First-principles data

Task: estimate the r2SCAN result for in-plane Sn diffusion at the Ir(111)/TiN(111) coincidence interface (Ti-terminated TiN) (16:13 supercell match, relative rotation 13.9°, with the strain (0.8% and 0.8%) applied to TiN) (remark: this method missed its lab check; an idealized interface; metastable, as the host can rebuild around the defect).
Answer: relative energy of the substitutional Sn–vacancy pair on Ir sites, referenced to the most stable Sn state there 0.93 eV